When BaZnGa2Al [I-4m2] (+2% uniaxial strain along [001], other dimensions held) is calculated with r2SCAN meta-GGA, the density of states within about 0.2 eV of the Fermi level is 0.316 states/eV per atom, the energy relative to the unstrained cell is 2.394 meV/atom and the uniaxial stress, positive in tension is 1.685 GPa.

We ran r2SCAN meta-GGA on Mo4ZrN4 [I4/m] and found that its density of states within about 0.2 eV of the Fermi level is 0.435 states/eV per atom.

When MnRh2Al3 [P4/mmm] (+3% biaxial strain in the (110) plane, other dimensions held) is calculated with MS1, the density of states within about 0.2 eV of the Fermi level is 0.322 states/eV per atom, the spin polarisation near the Fermi level is 13.12 %, the largest spin moment on one atom is 2.356 μB, the energy relative to the unstrained cell is 21.74 meV/atom and the mean in-plane stress, positive in tension is 8.950 GPa.

When Ti2InGa [P4/mmm] is calculated with DFT-LDA, the density of states within about 0.2 eV of the Fermi level is 0.792 states/eV per atom and the mean Fermi velocity is 3.145 10⁵ m/s.

We ran HSE12s on SrPtAl [P-62m] (on the lattice of CaPtAl) and found that its density of states within about 0.2 eV of the Fermi level is 0.399 states/eV per atom.

When CaAuAgIn [F-43m] is calculated with MS1, the density of states within about 0.2 eV of the Fermi level is 0.380 states/eV per atom and the mean Fermi velocity is 9.293 10⁵ m/s.

When Hf4AgGaN2 [P-6m2] is calculated with r2SCAN meta-GGA, the density of states within about 0.2 eV of the Fermi level is 0.355 states/eV per atom.

When SrHgCu2As2 [P-3m1] is calculated with DFT (PBEsol), the density of states within about 0.2 eV of the Fermi level is 0.254 states/eV per atom.

We ran PBEsol+SOC on Zr2NiIn [P4/mmm] (remark: doubtful) and found that its density of states within about 0.2 eV of the Fermi level is 1.022 states/eV per atom.

When Mg4PtCuGe2 [P-6m2] is calculated with optB86b-vdW, the density of states within about 0.2 eV of the Fermi level is 0.351 states/eV per atom.

When BaNi3 [R-3m] is calculated with r2SCAN+rVV10, the density of states within about 0.2 eV of the Fermi level is 0.799 states/eV per atom and the mean Fermi velocity is 3.189 10⁵ m/s.

We ran vdW-DF-C09 on Ru2Ni [I4/mmm] (on the lattice of Ru2Pt) and found that its density of states within about 0.2 eV of the Fermi level is 1.329 states/eV per atom and its mean Fermi velocity is 3.572 10⁵ m/s.

When In2GaBSb2P2 [Pmm2] is calculated with AM05, the density of states within about 0.2 eV of the Fermi level is 0.140 states/eV per atom.

When Mg2PtPd [I4/mmm] is calculated with WC, the density of states within about 0.2 eV of the Fermi level is 0.230 states/eV per atom and the mean Fermi velocity is 10.34 10⁵ m/s.

We ran HSE06 hybrid DFT on beta-zirconium monosilicide [Cmcm] (+3% biaxial strain in the (010) plane) and found that its density of states within about 0.2 eV of the Fermi level is 0.249 states/eV per atom, its energy relative to the unstrained cell is 32.55 meV/atom and its mean in-plane stress, positive in tension is 9.262 GPa.

When MnP-type WP [Pnma] is calculated with HSE06 hybrid DFT, the density of states within about 0.2 eV of the Fermi level is 0.273 states/eV per atom.

When Y2InC [R-3m] is calculated with DFT (PBEsol) (remark: doubtful: the average over energy may be far from the value at the Fermi level itself, and can even change the other way), the density of states within about 0.2 eV of the Fermi level is 0.743 states/eV per atom.

When Mg6Pd2Zn [P-3m1] is calculated with r2SCAN meta-GGA, the density of states within about 0.2 eV of the Fermi level is 0.282 states/eV per atom.

When GeSn9 [R3m] (+3% biaxial strain in the (0001) plane) is calculated with HSE06 hybrid DFT, the density of states within about 0.2 eV of the Fermi level is 0.055 states/eV per atom, the energy relative to the unstrained cell is 18.27 meV/atom and the mean in-plane stress, positive in tension is 2.716 GPa.

We ran HSE06 hybrid DFT on PdAuIn2 [Fm-3m] (on the lattice of PdNiIn2) and found that its density of states within about 0.2 eV of the Fermi level is 0.180 states/eV per atom and its mean Fermi velocity is 15.62 10⁵ m/s.

We ran r2SCAN meta-GGA on Ba2AuTlO4 [P4/mmm] (on the lattice of Ba2AuInO4) and found that its density of states within about 0.2 eV of the Fermi level is 0.030 states/eV per atom.

When Co2RhAl3 [P4/mmm] is calculated with AM05+SOC, the density of states within about 0.2 eV of the Fermi level is 0.457 states/eV per atom and the largest spin moment on one atom is 0.012 μB.

We ran DFT (PBEsol) on GeSi8C [R3m] (at 8 GPa) and found that its density of states within about 0.2 eV of the Fermi level is 0.098 states/eV per atom.

When SrGa2H2 [P-3m1] is calculated with DFT (PBEsol), the density of states within about 0.2 eV of the Fermi level is 0.048 states/eV per atom, the Drude plasma energy (mean over directions) is 1.706 eV, the Drude plasma energy (in the basal plane) is 1.777 eV, the resistivity times mean free path, ρλ (mean over directions) is 104.4 10⁻¹⁶ Ω m² and the resistivity times mean free path, ρλ (in the basal plane) is 100.1 10⁻¹⁶ Ω m².